DFT results

* diamond (C), Cu in an interstitial position (Cu_i): r2SCAN meta-GGA minimum Cu–C interatomic distance in charge state 0 1.66 angstrom, minimum Cu–C interatomic distance in charge state -2 1.71 angstrom
* 3C-SiC (space group #216), Cu-for-C substitution (Cu_C): HSE06 hybrid DFT minimum Cu–C interatomic distance in charge state +3 2.12 angstrom, off-center displacement of Cu (charge state +3) 1.36 angstrom, minimum Cu–Si interatomic distance in charge state +2 2.17 angstrom, off-center displacement of Cu (charge state +2) 0.21 angstrom, minimum Cu–Si interatomic distance in charge state +1 2.12 angstrom, off-center displacement of Cu (charge state +1) 0.26 angstrom